Computed values

| formula | space group | system | theory | remark | result |
|---|---|---|---|---|---|
| 4H-SiC | No. 186 | As–N defect pair (As<sub>Si</sub>–N<sub>i</sub>), 4H, defect at Si(k), charge state +1 with S = 1/2, symmetry close to C1 | DD-PBE0 on HSE06 geometries | - | net spin on all the As atoms 0.00 electrons; net spin on all the C atoms 0.81 electrons; net spin on all the N atoms 0.08 electrons; net spin on all the Si atoms 0.10 electrons |
| alpha-quartz SiO<sub>2</sub> | - | As–C defect pair (As<sub>Si</sub>–C<sub>O</sub>), spin-1/2 center with charge 0 and roughly C1 symmetry | r2SCAN on HSE06 geometries | - | net spin on all the As atoms 0.02 electrons; net spin on all the C atoms 0.72 electrons; net spin on all the O atoms 0.22 electrons; net spin on all the Si atoms 0.04 electrons |
| gallium arsenide GaAs | - | missing As atom (v<sub>As</sub>), 0 charge state, S = 1/2, symmetry close to Cs | r2SCAN on HSE06 geometries | this charge is never the stable one | net spin on all the As atoms 0.35 electrons; net spin on all the Ga atoms 0.65 electrons |
| C | No. 227 | substitutional As impurity (As<sub>C</sub>), spin-1/2 defect with charge 0 in a roughly C_3v configuration | DD-PBE0 on HSE06 geometries | the cell is far too small for this state | net spin on all the As atoms 0.08 electrons; net spin on all the C atoms 0.92 electrons |
| monoclinic ZrO<sub>2</sub> | No. 14 | As substitutional on O (As<sub>O</sub>), S = 1/2 center of charge 0 and roughly C1 symmetry, on the O site coordinated by 3 Zr at 2.09 Å on average | DD-PBE0 on HSE06 geometries | this charge is never the stable one | net spin on all the As atoms 0.56 electrons; net spin on all the O atoms 0.32 electrons; net spin on all the Zr atoms 0.13 electrons |
| zinc oxide ZnO | - | As substitutional on O (As<sub>O</sub>), net charge +1, spin quantum number 1, approx. C1 local symmetry | PBEsol on HSE06 geometries | - | net spin on all the As atoms 0.93 electrons; net spin on all the O atoms 0.67 electrons; net spin on all the Zn atoms 0.40 electrons |
| wurtzite GaN | P63mc | As on N's site next to a vacancy of N, charge 0, spin 1/2, about Cs symmetry | r2SCAN on HSE06 geometries | - | net spin on all the As atoms 0.00 electrons; net spin on all the Ga atoms 0.62 electrons; net spin on all the N atoms 0.38 electrons |